crystal, space group, case, functional, remark, result
MgO, -, "vacancy-assisted diffusion of substitutional zinc on magnesium sites, charge state -2", HSE06, "1 of the search's elastic bands or relaxations gave no result, which could hide a lower path", 3D migration barrier 1.97 eV; highest saddle-point energy for solute jumps 1.15 eV
In2O3, -, "gold diffusing interstitially, bixbyite, charge state +1", RPA+ on r²SCAN's orbitals, this method missed its lab check, 3D migration barrier 0.99 eV
ordered In0.5Ga0.5As, -, "fluorine diffusing interstitially, ordered zinc-blende, charge state -1", CCSD(T) embedded in RPA+, "The lowest form's or the saddle's largest moves, in the smaller cell and then in HSE06, add up to over 0.8 Å, so HSE06's value is less sure; The program warned of gap_may_close; The region's orbitals weren't clearly set apart from the rest in both structures, so the two regions may not be alike; not checked against measurements", hopping barrier within the (0 0 1) plane 0.68 eV
GaAs, -, "Si migration by the interstitial mechanism, zinc-blende, charge +2", RPA+ on HSE06's orbitals, -, 3D migration barrier 1.00 eV
InP, -, "vanadium diffusing interstitially, charge state +2, unpaired electrons: 3", RPA+ on r²SCAN's orbitals, -, 3D migration barrier 0.93 eV
Bi2O2Te, No. 139, "oxygen vacancy (V(O)) diffusion, ion charge: -2, path: the easiest", r²SCAN on a learned potential's paths, -, diffusion barrier 0.26 eV
Ga2O3, -, "germanium diffusing interstitially, β-phase, charge state +4", r2SCAN, "In r2SCAN a form with the displaced host atom further from the guest, or the host further rearranged, lies up to 0.1 eV below the lowest compact form; this method missed its lab check", diffusion barrier along [0 0 1] 0.88 eV
AlAs, -, "calcium diffusing interstitially, charge state +2", r2SCAN, -, 3D migration barrier 1.50 eV